Calculated properties

Crystal & Functional & Barrier [eV] & Reaction energy [eV] \\
\hline
COF2 leaving H2(H3C)Si-OCF3 & OrbMol (a learned potential, on PBE0 structures) & 1.415 & -0.007 \\
process in which HF and H$_{2}$O jointly react with F$_{3}$Si-OH & CCSD(T) at the basis limit & -0.018 & -0.317 \\
expulsion of C$_{2}$H$_{4}$ from H$_{3}$Si–CH$_{2}$CH$_{2}$F & MP2 (Psi4) & 1.480 & -0.784 \\
process in which HF and H$_{2}$O jointly react with F$_{3}$Si-OSiF$_{3}$ & CCSD(T) (PySCF, jul-cc-pV(D+d)Z) & -0.173 & -0.211 \\
expulsion of CF$_{2}$ from F(H$_{3}$SiO)$_{2}$Si–CF$_{3}$ & MP2 (PySCF) & 1.370 & 0.655 \\
expulsion of C$_{2}$F$_{4}$ from (H$_{3}$C)$_{3}$Si–CF$_{2}$CF$_{3}$ & OrbMol (a learned potential, on PBE0 structures) & 2.420 & 0.233 \\
CF$_{2}$ + F$_{3}$Si–OSiF$_{3}$ exchange reaction & CCSD(T) at the basis limit & 1.573 & -0.252 \\
expulsion of COF$_{2}$ from HF$_{2}$Si–OCF$_{3}$ & ωB97M-V (Psi4) & 1.236 & -0.099 \\
C2F4 leaving H(H3C)2Si-CF2CF3 & OrbMol (a learned potential, on PBE0 structures) & 2.325 & 0.238 \\
expulsion of CO from (H$_{3}$C)$_{3}$Si–OCF & OrbMol (a learned potential, on PBE0 structures) & 0.715 & -2.132 \\
reaction of H$_{3}$Si-OCF$_{3}$ with one HF molecule & OrbMol (a learned potential, on PBE0 structures) & 0.972 & -0.370 \\